DFT results

## BiGaSnO5 (C2/c)
r2SCAN results
Vzz(Bi): 42.4 ×10²¹ V/m²
EFG asymmetry parameter η at the Bi site: 0.68
magnitude of the Bi quadrupole coupling constant: 433 MHz
highest Bi NQR frequency: 69.4 MHz
Vzz(Ga): 3.10 ×10²¹ V/m²
EFG asymmetry parameter η at the Ga site: 0.29

## orthorhombic MgCo₆As₃P (#38)
r2SCAN results
Vzz(Mg): 0.60 ×10²¹ V/m²
EFG asymmetry parameter η at the Mg site: 0.05
magnitude of the Mg quadrupole coupling constant: 2.89 MHz
highest Mg NQR frequency: 0.867 MHz
Vzz(P): -3.49 ×10²¹ V/m²
EFG asymmetry parameter η at the P site: 0.67